Calculated properties

[LDA on r2SCAN+rVV10 geometries] RuO₂/o-Hf₀.₅Zr₀.₅O₂/RuO₂ stack in short circuit ((001)-oriented Pca2_1 film, O-terminated (100) electrodes), 8 cation planes thick, ordered alloy, rutile RuO2 strained to fit the film, abrupt single-domain model, polarization counted from cubic fluorite, with 1/2 O added and 1/2 H added for each outermost cation at its top interface, polarized away from the top interface (remark: not checked against measurements; sensitive to spin; the film became distorted at an interface): out-of-plane electric field in the film (negative when opposite to the polarization) = -8.5 MV/cm
[DFT-r2SCAN] reduced-density amorphous InGaZnO₄ (ρ = 5.24 g cm⁻³), In atom (bonded to 4 O; to 5 O without the defect; 1.73 Å from the defect) at an O vacancy with one H 3.7 Å away (charge -1; as H on metal; the missing O was bonded to 1 In and 2 Zn; the metals nearest to the vacant site are In at 1.7 Å, Zn at 1.8 Å, Zn at 1.9 Å, Zn at 2.5 Å and Zn at 3.2 Å) (remark: not checked against measurements; a learned potential made the glass; metals trap two of the electrons, and in HSE06 such forms are almost never as stable as charge +1; without the cell's charged background, about 0.2 eV higher per unit of positive charge; with the core hole its sign may differ): initial-state In 1s core-level shift (CLS) from the mean In binding energy in the defect-free film = -0.15 eV, initial-state chemical shift of the In 1s XPS binding energy from the same atom's defect-free value = 0.20 eV
[DFT-r2SCAN] zinc-blende AlAs, Hᵢ-O(As) pair, charge +2, Cs symmetry, atom: the defect's O, with 1 H and 2 Al as neighbours: ωE (stiffest axis, all other atoms clamped) = 888 cm-1, ν̃_E (intermediate-stiffness axis, all other atoms fixed) = 469 cm-1, lowest principal Einstein frequency of the atom with the rest of the lattice held fixed = 300 cm-1
[r2SCAN+rVV10//rev-vdW-DF2] CH3O adsorbed on Ru(0001) precovered with 5.9 Cl per nm², 1.02 nm² cell (remark: the same calculation in rev-vdW-DF2 missed its lab check on clean surfaces): energy of formation from CH₄(g), H₂O(g) and H₂(g) = 0.78 eV, change in adsorption energy relative to the clean surface (positive = weaker binding) = 0.46 eV
[r2SCAN+rVV10] a-SiO₂ surface, OH coverage 4.1 nm⁻², reaction O-H* + O-Mn(iPr-amd)* → (O)2Mn* + HiPr-amd (later ligand exchange; following O-H* + Mn(iPr-amd)2 → O-Mn(iPr-amd)* + HiPr-amd; the grafted Mn is bonded to one O and one OH of the surface; iPr-amd = N,N'-diisopropylacetamidinato), 1.45 nm² supercell (remark: not checked against measurements; one patch of a glass that a learned potential made): best-site reaction energy, products separated = 0.98 eV
[RPBE on r2SCAN geometries] TiSi (Pnma), interstitial Sn (remark: not checked against measurements; it pushes an atom of Si off its site): Sn defect formation energy (reference: elemental bulk Sn) = 5.50 eV
[DFT-r2SCAN] zinc-blende BN, B(N), N↑ − N↓ equivalent to 2 μB at q = 0 and 1 μB at q = -1 (remark: the spin is unsure; this method missed its lab check): (0/−) CTL above the VBM = 2.02 eV, (0/−) CTL below the CBM = 2.98 eV
[HISS] θ-Al2O3 (C2/m), vacancy of Al, on the Al site with 4 O neighbours at a mean 1.77 Å, net spin 2 μB at charge -1 and 1 μB at charge -2, in a metastable form at charge -2 (remark: this method missed its lab check): (−/2−) CTL above the VBM = 3.11 eV, (−/2−) CTL below the CBM = 4.73 eV
[BEEF-vdW on rescaled rev-vdW-DF2 geometries] adsorbed F atom on the Ir(100) surface, fluorine coverage of 1.7 nm⁻², most stable position (remark: the same calculation in rev-vdW-DF2 missed its lab check on pure metals; the real surface reconstructs, unlike this one): E_ads (F, ref. HF − ½ H₂ gas), negative if exothermic = 0.02 eV
[TASK on r2SCAN geometries] crystalline AlSb (F-43m) containing 6.25 O_Sb impurities per hundred Sb sites (1.1×10²¹ cm⁻³), neutral-dopant supercell, cell held at the pristine r2SCAN+rVV10 lattice, point symmetry 3m at the site, spin-orbit coupling omitted (remark: not checked against measurements; other states lie between the host-like edges): calculated E_LUMO − E_HOMO of the doped cell over the sampled k-points = 0.635 eV
[rev-vdW-DF2] clean Rh(111) single-crystal surface, ordered monolayer of the alkyne C20H38 (R-C≡CH → RCC* + ½ H2, R = octadecyl), grafting density 5.36 molecules/nm², 1 per simulation cell (remark: this kind of calculation missed its lab check; such tilts were far too large): off-normal tilt of the molecular chains = 2 degrees
[DFT-r2SCAN] Re (P6₃/mmc, No. 194), Co substituting for Re at the I2 intrinsic stacking fault on (0001): magnetic moment of the cobalt atom on the lattice site closest to the fault = 0.79 Bohr magnetons
[r2SCAN+rVV10] clean β-Si₃N₄(101̄0) surface, Si atom (bonded to 2 H and 2 Cl) of intact adsorbed SiH2Cl2, coverage 0.76 × 10¹⁴ cm⁻² (remark: at best metastable, as a reacted form is lower): distance from Si to its nearest bonded H neighbour = 1.46 Å, max. Si-H bond distance = 1.47 Å, distance from Si to its nearest bonded Cl neighbour = 2.03 Å, max. Si-Cl bond distance = 2.27 Å, height z (z = 0 at the top heavy atom of the adsorbate-free surface) = 2.5 Å
[r2SCAN with half a core hole] amorphous In-Ga-Zn oxide (In:Ga:Zn = 2:1:1), O atom (neighbours Ga at 1.83 Å (which has 4 O), Zn at 1.93 Å (5 O), In at 2.25 Å (6 O)), defect-free, quenched sample 8, 1 eV broadening, energy scale calibrated to ZnO's measured peak (remark: not checked against measurements; a learned potential made the glass): cross section at the 1st of 2 maxima in the O K-edge NEXAFS spectrum = 1.25 Mb, σ_abs at O K-edge peak 2 of 2 = 0.58 Mb
[binary-encounter-Bethe (BEB) theory on G0W0 levels//ωB97X-D3(BJ)] gaseous SiCl2(OMe2), name: dichloro(dimethyl ether)silicon (remark: not checked against measurements): incident electron energy at maximum ionization cross section = 69 eV
[r2SCAN molecular dynamics] initially clean Cu(111) with 4.6 N atoms added per nm², recoil ejection of CuN from the surface, outward kick normal to the surface on all of CuN including shared ligands, 8 Cu-Cu, 1 Cu-N, 3 N-Cu bonds to the surface, Cu 0.27 Å below the highest atom, A = 0.66 nm², T = 0 K (remark: this method missed its lab check on differences between elements' cohesive energies; the threshold for a recoil of one of its atoms alone could be quite different): threshold recoil energy (at which the Cu leaves as Cu) = 7.80 eV
[DFT-HSE06] amorphous quaternary In-Mg-Zn-O oxide, In:Mg:Zn = 3:1:2 by atom count (remark: a learned potential made the glass; not checked against measurements): valence band maximum (VBM) composition, In part = 3 %, valence band maximum (VBM) composition, Mg part = 1 %, valence band maximum (VBM) composition, Zn part = 9 %, valence band maximum (VBM) composition, O part = 87 %
[rev-vdW-DF2] Mg on 1L 1T-PtSe₂ (one adsorbed atom) (remark: the same calculation in r2SCAN+rVV10 missed its lab check on barriers): Ed (hopping, easiest direction) = 0.211 eV
[DFT-r2SCAN] amorphous phase of In-Ga-Zn-O with 1:1:2 cation stoichiometry, O atom (bonded to 1 In, 1 Ga and 2 Zn; 3.43 Å from the defect) at interstitial H (charge -1; as a hydroxyl; nearest metals Zn at 2.5 Å, Zn at 2.5 Å, Zn at 2.7 Å, Ga at 2.8 Å and In at 3.1 Å) (remark: not checked against measurements; a learned potential made the glass; it may ionize in a larger cell; metals trap two of the electrons, and in HSE06 such forms are almost never as stable as charge +1; includes a lasting rearrangement of the glass; without the cell's charged background, about 0.2 eV higher per unit of positive charge; with the core hole its sign may differ): initial-state O 1s core-level shift (CLS) from the mean O binding energy in the defect-free film = -0.41 eV, initial-state chemical shift of the O 1s XPS binding energy from the same atom's defect-free value = -0.49 eV
[ωB97X-D3(BJ)] intermediate minimum on the potential energy surface for the gas-phase ligand exchange TaH(CH₃O)₄ + BH₃ → TaH₂(CH₃O)₃ + BH₂OCH₃, spin singlet, original and newly formed bonds coexisting: B–O distance (bond formed in the reaction) = 1.53 Å, MBO of the B–O bond that forms in the reaction = 0.64
[DFT-r2SCAN] MoN (Pnma, No. 62), Clᵢ, energetically most favorable site, Cl from gaseous Cl₂ dislodges N and takes its place, 6 Mo and 7 N around Cl, host N moved off regular sites (remark: not checked against measurements; the defect's cell may have distorted, which slightly raises its energy; the small cell strains the interstitial, raising its energy): energy of solution ΔE_sol (ZPE not included) = 5.76 eV, zero-point-corrected energy of solution ΔE_sol = 5.81 eV
[PBEsol on rescaled r2SCAN geometries] NiSi (Pnma, No. 62), cleavage fracture on (110) planes, structure of MnP type with axes ordered b < a < c, corrugated cut with 0.40 Å interdigitation of the halves, Si terminations top and bottom (remark: not checked against measurements; this cut was chosen for its relaxed work, and a flat one may break fewer bonds): unrelaxed cleavage energy (total for both faces) = 4.97 J/m^2, critical stress σc for rigid cleavage, estimated at the r²SCAN peak-stress opening = 30.0 GPa
[HSE06 on r2SCAN geometries] rutile GeO₂ (P42/mnm) with a 4.17% Sb fraction on the Ge sublattice (1.5×10²¹ cm⁻³), periodically repeated neutral dopants, lattice constants fixed at the undoped r2SCAN values, no SOC (remark: not checked against measurements): doped-to-undoped band velocity ratio at the Fermi surface, corrected for supercell band folding = 1.06, unfolded-band spectral weight at kF = 90 %, site-projected band weight on Sb (Fermi surface) = 9.6 %, projected weight of the undoped band on the atom to be replaced, at the Fermi surface = 2.4 %
[r2SCAN molecular dynamics] initially clean Al(111) with 14.5 F atoms added per nm², recoil ejection of F from the surface, 8.851 eV F recoil perpendicular to and away from the surface, outermost site, 1 F–Al surface bond, cell area 0.83 nm², 0 K, one run: net potential-energy increase ΔEp after 5.89 fs = 1.70 eV, net potential-energy increase ΔEp after 12.73 fs = 3.66 eV, net potential-energy increase ΔEp after 19.51 fs = 4.92 eV, net potential-energy increase ΔEp after 29.21 fs = 5.95 eV, net potential-energy increase ΔEp after 40.44 fs = 6.51 eV, net potential-energy increase ΔEp after 52.71 fs = 6.67 eV